Simulation summary

Calculations on the aqueous conversion of [Ta(O2)3(H2O)2]⁻ (distorted dodecahedral, singlet, ligand bound by 6 O) to [Ta(H2O2)(O2)2(OH)2]⁻ (pentagonal bipyramidal, singlet, ligand bound by 4 O and 1 OH, protonated at O and coordinated O) (balanced by liquid water; ligand, in any protonation state: peroxide) with r2SCAN-D4/SMD//B3LYP-D4 with no outer waters (remark: not checked against measurements) yield a standard Gibbs free energy change at 25 °C of 8.7 kJ mol⁻¹.